epsilon-CoSi / DFT-PBE (remark: doubtful: it includes the strain energy of another functional's geometry) / formation energy: -0.6 eV per atom; vs observed: formation enthalpy = -100 kJ/mol, or -0.52 eV/atom (298 K)
Cd5HgTe6 (C2/m) / revTPSS (remark: doubtful: it includes the strain energy of another functional's geometry) / formation energy: -0.2 eV per atom